Compound	Case	Theory	Remark	Segregation energy relative to the equivalent site in bulk Al3Sc (negative if bound), most stable site [eV]
L12 Al3Sc Σ5 (310)[001] STGB containing S substituted for Sc	areal solute density 0.95 atoms/nm²	RPBE	not checked against measurements	-1.52